* trigonal Br₃I₄SSc₃ [#156]: DFT-HSE06 calculated least direct gap 2.69 eV, calculated band gap with spin-orbit coupling 2.42 eV, calculated least direct gap with spin-orbit coupling 2.42 eV
* NdRhSn [P-62m]: DFT-r2SCAN mean Bader basin volume (Nd) 19.7 Å³, mean Bader basin volume (Rh) 23.5 Å³, mean Bader basin volume (Sn) 23.5 Å³
* trigonal BiF₆LiMn [#163]: r2SCAN+U electrons per atom (filled shells, F 2p) 5.7, band centre from the valence band top (filled shells, F 2p) -4.34 eV
* orthorhombic Ga₂GeLi₂S₆ [#43]: DFT-r2SCAN electron effective mass 1.70 m_e
* tetragonal AsB₂Ru₅Ta₂ [#127]: DFT-r2SCAN resistivity times mean free path along worst axis 44.2 ×10⁻¹⁶ Ω m²
* orthorhombic S₄SiY₆ [#63]: DFT-r2SCAN plasma frequency 2.41 eV, rms Fermi velocity 3.01 ×10⁵ m/s, resistivity times mean free path 28.1 ×10⁻¹⁶ Ω m², lowest plasma frequency 2.30 eV, highest plasma frequency 2.55 eV, resistivity times mean free path along best axis 27.4 ×10⁻¹⁶ Ω m²
* orthorhombic NiRuTiZn [#47]: DFT-r2SCAN electrons per atom (filled shells, Zn 3d) 9.9, band centre from the Fermi level (filled shells, Zn 3d) -7.35 eV
* tetragonal CoFe₄Hf₅ [#123]: DFT-r2SCAN calculated band gap with spin-orbit coupling 0.00 eV